{"compound": "RbTiBr₃", "space_group": "P1̄", "method": "r²SCAN+U+rVV10", "elastic constant (C44) [GPa]": 10.7, "elastic constant (C55) [GPa]": 2.9, "elastic constant (C66) [GPa]": 3.4, "elastic constant (C14) [GPa]": 1.0, "elastic constant (C15) [GPa]": -4.3, "elastic constant (C16) [GPa]": -5.4}
{"compound": "Mg2VWO6", "space_group": "P21/c", "method": "r²SCAN+U", "elastic constant (C11) [GPa]": 288, "elastic constant (C12) [GPa]": 147, "elastic constant (C13) [GPa]": 97.8, "elastic constant (C22) [GPa]": 386, "elastic constant (C23) [GPa]": 116, "elastic constant (C33) [GPa]": 317}
{"compound": "Bi8Se9", "space_group": "R-3m", "method": "r²SCAN+rVV10", "elastic constant (C11) [GPa]": 83.8, "elastic constant (C12) [GPa]": 25.6, "elastic constant (C13) [GPa]": 22.6, "elastic constant (C33) [GPa]": 35.1, "elastic constant (C44) [GPa]": 20.1, "elastic constant (C14) [GPa]": -10.8}
{"compound": "LaNiIn₃", "space_group": "I4mm", "method": "r²SCAN", "elastic constant (C11) [GPa]": 125, "elastic constant (C12) [GPa]": 29.7, "elastic constant (C13) [GPa]": 62.5, "elastic constant (C33) [GPa]": 103, "elastic constant (C44) [GPa]": 25.6, "elastic constant (C66) [GPa]": 37.7}
{"compound": "Cs₂KInBr₆", "space_group": "P2₁/c", "method": "r²SCAN+rVV10", "elastic constant (C44) [GPa]": 4.6, "elastic constant (C55) [GPa]": 4.7, "elastic constant (C66) [GPa]": 10.9, "elastic constant (C15) [GPa]": -0.5, "elastic constant (C25) [GPa]": -1.1, "elastic constant (C35) [GPa]": -0.6}
{"compound": "Fe₅Ni₆Pd", "space_group": "Cmmm", "method": "r²SCAN", "elastic constant (C11) [GPa]": 233, "elastic constant (C12) [GPa]": 153, "elastic constant (C13) [GPa]": 168, "elastic constant (C22) [GPa]": 232, "elastic constant (C23) [GPa]": 161, "elastic constant (C33) [GPa]": 282}
{"compound": "wurtz-kesterite Li₂ZnSnSe₄", "method": "r²SCAN", "elastic constant (C46) [GPa]": -0.5}
{"compound": "Tl₂VCl₃F", "space_group": "Immm", "method": "r²SCAN+U+rVV10", "remark": "elastically unstable", "elastic constant (C11) [GPa]": 88.4, "elastic constant (C12) [GPa]": 26.9, "elastic constant (C13) [GPa]": 19.4, "elastic constant (C22) [GPa]": 80.2, "elastic constant (C23) [GPa]": 10.7, "elastic constant (C33) [GPa]": 62.6}
{"compound": "K₃Ge(OH)S₃·H₂O", "space_group": "P1̄", "method": "r²SCAN", "elastic constant (C44) [GPa]": 11.8, "elastic constant (C55) [GPa]": 8.7, "elastic constant (C66) [GPa]": 12.4, "elastic constant (C14) [GPa]": -3.2, "elastic constant (C15) [GPa]": 0.3, "elastic constant (C16) [GPa]": 3.6}
{"compound": "Pd3PtBi2", "space_group": "Immm", "method": "r²SCAN", "elastic constant (C11) [GPa]": 147, "elastic constant (C12) [GPa]": 102, "elastic constant (C13) [GPa]": 109, "elastic constant (C22) [GPa]": 143, "elastic constant (C23) [GPa]": 109, "elastic constant (C33) [GPa]": 171}
{"compound": "Zr₂Fe₃Ni₄", "space_group": "C2/m", "method": "r²SCAN", "elastic constant (C44) [GPa]": 76.0, "elastic constant (C55) [GPa]": 18.8, "elastic constant (C66) [GPa]": 78.6, "elastic constant (C15) [GPa]": -10.0, "elastic constant (C25) [GPa]": 17.2, "elastic constant (C35) [GPa]": 7.4}
{"compound": "Zr₂BS", "space_group": "R3̄m", "method": "r²SCAN", "elastic constant (C11) [GPa]": 287, "elastic constant (C12) [GPa]": 74.0, "elastic constant (C13) [GPa]": 82.9, "elastic constant (C33) [GPa]": 246, "elastic constant (C44) [GPa]": 114, "elastic constant (C14) [GPa]": 27.4}
{"compound": "CuSeF6", "space_group": "P-1", "method": "r²SCAN", "elastic constant (C11) [GPa]": 52.6, "elastic constant (C12) [GPa]": -1.7, "elastic constant (C13) [GPa]": 26.9, "elastic constant (C22) [GPa]": 41.1, "elastic constant (C23) [GPa]": 23.9, "elastic constant (C33) [GPa]": 80.6}
{"compound": "Mg9InGa2", "space_group": "P4/mmm", "method": "r²SCAN", "elastic constant (C11) [GPa]": 74.8, "elastic constant (C12) [GPa]": 33.9, "elastic constant (C13) [GPa]": 31.3, "elastic constant (C33) [GPa]": 76.7, "elastic constant (C44) [GPa]": 27.5, "elastic constant (C66) [GPa]": 27.7}
{"compound": "CuCrHfS4", "space_group": "Imma", "method": "r²SCAN", "elastic constant (C44) [GPa]": 50.0, "elastic constant (C55) [GPa]": 43.9, "elastic constant (C66) [GPa]": 33.9}
{"compound": "Ga2Ge2O7", "space_group": "P21/c", "method": "r²SCAN", "elastic constant (C11) [GPa]": 230, "elastic constant (C12) [GPa]": 108, "elastic constant (C13) [GPa]": 80.8, "elastic constant (C22) [GPa]": 196, "elastic constant (C23) [GPa]": 67.5, "elastic constant (C33) [GPa]": 169}
{"compound": "V₂CoNiIr₂Al₂", "space_group": "P4̄m2", "method": "r²SCAN", "elastic constant (C11) [GPa]": 373, "elastic constant (C12) [GPa]": 93.7, "elastic constant (C13) [GPa]": 212, "elastic constant (C33) [GPa]": 241, "elastic constant (C44) [GPa]": 146, "elastic constant (C66) [GPa]": 36.6}
{"compound": "Ca₂Au", "space_group": "Pnma", "method": "r²SCAN", "elastic constant (C11) [GPa]": 54.0, "elastic constant (C12) [GPa]": 31.2, "elastic constant (C13) [GPa]": 26.6, "elastic constant (C22) [GPa]": 48.4, "elastic constant (C23) [GPa]": 35.2, "elastic constant (C33) [GPa]": 65.7}
{"compound": "FeRu₂Ir₉", "space_group": "P4/mmm", "method": "r²SCAN", "elastic constant (C11) [GPa]": 577, "elastic constant (C12) [GPa]": 240, "elastic constant (C13) [GPa]": 228, "elastic constant (C33) [GPa]": 562, "elastic constant (C44) [GPa]": 258, "elastic constant (C66) [GPa]": 265}
{"compound": "AcH₂ (actinium dihydride)", "space_group": "Fm3̄m", "method": "r²SCAN", "elastic constant (C11) [GPa]": 82.0, "elastic constant (C12) [GPa]": 43.8, "elastic constant (C44) [GPa]": 47.4}
{"compound": "RbNdW₂O₈", "space_group": "C2/c", "method": "r²SCAN", "elastic constant (C11) [GPa]": 133, "elastic constant (C12) [GPa]": 66.0, "elastic constant (C13) [GPa]": 63.7, "elastic constant (C22) [GPa]": 167, "elastic constant (C23) [GPa]": 85.4, "elastic constant (C33) [GPa]": 153}
{"compound": "TaNb₂VTe₈", "space_group": "R3m", "method": "r²SCAN+rVV10", "elastic constant (C11) [GPa]": 103, "elastic constant (C12) [GPa]": 28.6, "elastic constant (C13) [GPa]": 14.3, "elastic constant (C33) [GPa]": 35.6, "elastic constant (C44) [GPa]": 14.7, "elastic constant (C14) [GPa]": 3.4}
{"compound": "YNiCuSi₂", "space_group": "I4̄m2", "method": "r²SCAN", "elastic constant (C11) [GPa]": 240, "elastic constant (C12) [GPa]": 59.9, "elastic constant (C13) [GPa]": 103, "elastic constant (C33) [GPa]": 223, "elastic constant (C44) [GPa]": 90.6, "elastic constant (C66) [GPa]": 67.8}
{"compound": "BiN₃S₄Cl₄", "space_group": "P1̄", "method": "r²SCAN+rVV10", "elastic constant (C11) [GPa]": 30.4, "elastic constant (C12) [GPa]": 6.0, "elastic constant (C13) [GPa]": 11.8, "elastic constant (C22) [GPa]": 25.9, "elastic constant (C23) [GPa]": 9.5, "elastic constant (C33) [GPa]": 26.1}
{"compound": "VO₂ (vanadium(IV) oxide)", "space_group": "Pbca", "method": "r²SCAN+U", "elastic constant (C11) [GPa]": 286, "elastic constant (C12) [GPa]": 170, "elastic constant (C13) [GPa]": 148, "elastic constant (C22) [GPa]": 329, "elastic constant (C23) [GPa]": 173, "elastic constant (C33) [GPa]": 343}
{"compound": "Bi2Sn4Se7", "space_group": "C2/m", "method": "r²SCAN+rVV10", "elastic constant (C44) [GPa]": 13.2, "elastic constant (C55) [GPa]": 35.3, "elastic constant (C66) [GPa]": 5.5, "elastic constant (C15) [GPa]": 18.3, "elastic constant (C25) [GPa]": -1.6, "elastic constant (C35) [GPa]": -14.1}
{"compound": "Y₃Zr₂TaN₆", "space_group": "C2/m", "method": "r²SCAN", "elastic constant (C11) [GPa]": 430, "elastic constant (C12) [GPa]": 113, "elastic constant (C13) [GPa]": 132, "elastic constant (C22) [GPa]": 432, "elastic constant (C23) [GPa]": 133, "elastic constant (C33) [GPa]": 428}
{"compound": "La₄RhIr₂", "space_group": "C2/m", "method": "r²SCAN", "elastic constant (C44) [GPa]": 19.0, "elastic constant (C55) [GPa]": 14.2, "elastic constant (C66) [GPa]": 22.8, "elastic constant (C15) [GPa]": -4.7, "elastic constant (C25) [GPa]": -3.3, "elastic constant (C35) [GPa]": -2.9}
{"compound": "Cs₂LiVS₄", "space_group": "Fddd", "method": "r²SCAN+rVV10", "elastic constant (C11) [GPa]": 47.0, "elastic constant (C12) [GPa]": 10.7, "elastic constant (C13) [GPa]": 6.6, "elastic constant (C22) [GPa]": 23.5, "elastic constant (C23) [GPa]": 13.4, "elastic constant (C33) [GPa]": 28.7}
{"compound": "Na2U2SiO8F2", "space_group": "I41/amd", "method": "r²SCAN", "elastic constant (C11) [GPa]": 152, "elastic constant (C12) [GPa]": 22.0, "elastic constant (C13) [GPa]": 49.4, "elastic constant (C33) [GPa]": 158, "elastic constant (C44) [GPa]": 28.2, "elastic constant (C66) [GPa]": 7.5}
{"compound": "ZnBe₂Te₃", "space_group": "Cc", "method": "r²SCAN", "elastic constant (C11) [GPa]": 109, "elastic constant (C12) [GPa]": 32.6, "elastic constant (C13) [GPa]": 25.7, "elastic constant (C22) [GPa]": 110, "elastic constant (C23) [GPa]": 25.6, "elastic constant (C33) [GPa]": 114}
{"compound": "Dy₂Al", "space_group": "Pnma", "method": "r²SCAN", "elastic constant (C44) [GPa]": 39.2, "elastic constant (C55) [GPa]": 23.8, "elastic constant (C66) [GPa]": 42.6}